Calculated properties

- Tl$_{2}$ZnGeTe$_{4}$ (I$\bar{4}$2m): a fit to the RPA's screening (on r2SCAN's bands) screening wavenumber 1.16 Å⁻¹
- CdZn$_{4}$TeSe$_{4}$ (Imm2): a fit to the RPA's screening (on r2SCAN's bands) screening wavenumber 1.20 Å⁻¹
- MgSb4Se7 (C2/m): a fit to the RPA's screening (on r2SCAN's bands) screening wavenumber 1.17 Å⁻¹
- potassium yttrium pyrophosphate (Cmcm): a fit to the RPA's screening (on r2SCAN's bands) screening wavenumber 1.38 Å⁻¹
- potassium metaantimonate (R$\bar{3}$): a fit to the RPA's screening (on r2SCAN's bands) screening wavenumber 1.36 Å⁻¹
- In$_{2}$GeSe (I$\bar{4}$2d): a fit to the RPA's screening (on r2SCAN's bands) screening wavenumber 1.12 Å⁻¹
- Cs$_{3}$In$_{2}$Cl$_{9}$ (R$\bar{3}$c): a fit to the RPA's screening (on r2SCAN's bands) screening wavenumber 1.24 Å⁻¹
- Rb$_{2}$TiTe$_{3}$O$_{12}$ (R$\bar{3}$m): a fit to the RPA's screening (on r2SCAN's bands) screening wavenumber 1.34 Å⁻¹
- Sc$_{2}$(HPO$_{3}$)$_{3}$ (Pnma): a fit to the RPA's screening (on r2SCAN's bands) screening wavenumber 1.35 Å⁻¹
- As$_{2}$Te$_{2}$S (C2/m): a fit to the RPA's screening (on r2SCAN's bands) screening wavenumber 1.20 Å⁻¹
- K$_{2}$NaAlAs$_{2}$ (Ibam): a fit to the RPA's screening (on r2SCAN's bands) screening wavenumber 1.10 Å⁻¹
- Mg$_{2}$Sn$_{2}$As$_{3}$P (C2): a fit to the RPA's screening (on r2SCAN's bands) screening wavenumber 1.14 Å⁻¹
- Sr$_{4}$HfO$_{6}$ (R$\bar{3}$c): a fit to the RPA's screening (on r2SCAN's bands) screening wavenumber 1.40 Å⁻¹
- PZT 40/60 (Pmm2): a fit to the RPA's screening (on r2SCAN's bands) screening wavenumber 1.37 Å⁻¹
- CdBeTe$_{2}$ (I$\bar{4}$2d): a fit to the RPA's screening (on r2SCAN's bands) screening wavenumber 1.18 Å⁻¹
- LaHfSbO$_{6}$ (P312): a fit to the RPA's screening (on r2SCAN's bands) screening wavenumber 1.41 Å⁻¹
- Zn2SiS4 (I-42m): a fit to the RPA's screening (on r2SCAN's bands) screening wavenumber 1.28 Å⁻¹
- CdIn$_{2}$GeN$_{4}$ (I$\bar{4}$2m): a fit to the RPA's screening (on r2SCAN's bands) screening wavenumber 1.35 Å⁻¹
- cinnabar (mercury sulfide): a fit to the RPA's screening (on r2SCAN's bands) screening wavenumber 1.27 Å⁻¹
- zircon-type hafnium silicate: a fit to the RPA's screening (on r2SCAN's bands) screening wavenumber 1.48 Å⁻¹
- CaMg$_{2}$Bi$_{2}$ (P$\bar{3}$m1): a fit to the RPA's screening (on r2SCAN's bands) screening wavenumber 1.11 Å⁻¹
- AgAl$_{3}$As$_{2}$Se$_{2}$ (P$\bar{4}$m2): a fit to the RPA's screening (on r2SCAN's bands) screening wavenumber 1.19 Å⁻¹
- alpha-Ga$_{4}$GeO$_{8}$: a fit to the RPA's screening (on r2SCAN's bands) screening wavenumber 1.45 Å⁻¹
- GaAlAsP (I2$_{1}$2$_{1}$2$_{1}$): a fit to the RPA's screening (on r2SCAN's bands) screening wavenumber 1.20 Å⁻¹
- Al$_{2}$BiAs (I$\bar{4}$2d): a fit to the RPA's screening (on r2SCAN's bands) screening wavenumber 1.15 Å⁻¹
- Ga2GeTe (I-42d): a fit to the RPA's screening (on r2SCAN's bands) screening wavenumber 1.15 Å⁻¹
- InSiTe3 (P-31m): a fit to the RPA's screening (on r2SCAN's bands) screening wavenumber 1.17 Å⁻¹
- CuGa$_{2}$AsTe$_{2}$ (I$\bar{4}$m2): a fit to the RPA's screening (on r2SCAN's bands) screening wavenumber 1.18 Å⁻¹
- yttrium disulfide (C2/m): a fit to the RPA's screening (on r2SCAN's bands) screening wavenumber 1.29 Å⁻¹
- ZrTi2O6 (P1): a fit to the RPA's screening (on r2SCAN's bands) screening wavenumber 1.44 Å⁻¹
- Cd$_{2}$Ge$_{2}$As$_{3}$P (C2): a fit to the RPA's screening (on r2SCAN's bands) screening wavenumber 1.19 Å⁻¹
- CdZn$_{4}$Se$_{4}$S (Imm2): a fit to the RPA's screening (on r2SCAN's bands) screening wavenumber 1.22 Å⁻¹